First-principles data

r2SCAN+rVV10 gives rhombohedral Cr3N2 (R-3c, rhombohedral) (remark: the magnetic order is undecided) a net moment of 0.00 μB per atom.
r2SCAN+rVV10 predicts that CaFe2O4-type SrY2O4(001) covered by cubic SrF2(111) has a work of separation of 0.871 J/m², a shortest distance across of 2.39 Å and an interface dipole of -0.0234 eV.
r2SCAN+rVV10 with HSE06 band edges predicts that the matlockite-type PbBrF(001)/SiC(110) (F-43m) interface has a valence offset (film less substrate) of -1.57 eV and a conduction offset (film less substrate) of -0.535 eV.
r2SCAN+rVV10 predicts that fcc Ni(110) covered by tetragonal CrO2(110), fit 2 has a work of separation of 2.47 J/m², a shortest distance across of 1.79 Å and a contact potential of 1.71 eV.
r2SCAN+rVV10 predicts that rhombohedral RbLaO2(10-14) covered by antifluorite Mg2Si(111), fit 3 has a work of separation of 0.884 J/m², a shortest distance across of 2.00 Å and an interface dipole of 2.36 eV.
r2SCAN+rVV10 with HSE06 band edges predicts that the SiO2(001) (P41212)/aragonite-type LaBO3(101) interface has a valence offset (film less substrate) of -0.275 eV and a conduction offset (film less substrate) of 0.547 eV.
r2SCAN+rVV10 with HSE06 band edges gives the tetragonal BiOI(001)/cubic NaBr(100) interface a valence offset (film less substrate) of -0.0351 eV and a conduction offset (film less substrate) of -3.36 eV.
HSE06 with spin–orbit coupling gives GaAs0.375Sb0.625/In0.25Al0.75As on In0.65Ga0.35As(001) an electron barrier from the first layer into the second of 0.306 eV, a hole barrier from the first layer into the second of 0.750 eV, a computed first layer's gap of 0.618 eV and a computed second layer's gap of 1.67 eV.
r2SCAN+rVV10 with HSE06 band edges gives the antifluorite Na2O(111)/rhombohedral RbHoO2(10-14) interface (remark: 4f levels left out) a valence offset (film less substrate) of 0.178 eV and a conduction offset (film less substrate) of -1.29 eV.
r2SCAN+rVV10 predicts that orthorhombic Cd2GeAs4(100) covered by trigonal MgBr2(0001) has a work of separation of 0.225 J/m², a shortest distance across of 3.55 Å and an interface dipole of -0.287 eV.
a dielectric-dependent hybrid with spin–orbit coupling predicts that the AgNbO3/SrSn0.75Hf0.25O3 heterojunction grown on GdScO3(001) (remark: this method failed a lab check: barrier for electrons) has an electron barrier from the first layer into the second of 1.88 eV.
r2SCAN predicts that the Ag/Ni interface has an interface energy of 0.828 J/m² and a work of separation of 2.21 J/m².
r2SCAN+rVV10 gives the Ca2N–1L PtS2 interface (remark: the sheet didn't stay whole) a unrelaxed work of separation of 2.34 J/m², a spacing of 2.23 Å, a work function of the contact of 3.61 eV and a change of vacuum level on adding the sheet of 1.45 eV.
r2SCAN+rVV10 with HSE06 band edges gives F-43m GaAs(111)A on Pnma SnSe(100), fit 2 a valence offset (film less substrate) of 0.152 eV and a conduction offset (film less substrate) of 0.475 eV.
r2SCAN+rVV10 predicts that hexagonal MoS2(0001) covered by β-PbF2(111) has a work of separation of 0.301 J/m², a shortest distance across of 3.04 Å and an interface dipole of 0.185 eV.
r2SCAN+rVV10 gives rhombohedral GeTe(11-20) covered by rock-salt KI(110) a work of separation of 0.234 J/m², a shortest distance across of 3.16 Å and an interface dipole of -0.620 eV.